| Formula | Symmetry | Case | Theory | Result |
|---|---|---|---|---|
| monoclinic Nb6C5(110) surface | - | 9.1 Å thick layer | PBE | surface energy γ 2.71 J/m² |
| SrPbNiWO6 | F-43m, #216 | - | PET-OMat-S (machine-learned potential) | Debye characteristic temperature from elastic data 397.1 K |
| β-GaS | P6_3/mmc, #194 | two-dimensional structure, 4 layers thick | PBEsol+D3(BJ) | E_vac − E_CBM 4.05 eV |
| Zn4SiGe3N8 | P1 | - | PET-MAD-S 1.6 (machine-learned potential) | average volume per atom 11.1 Å³/atom |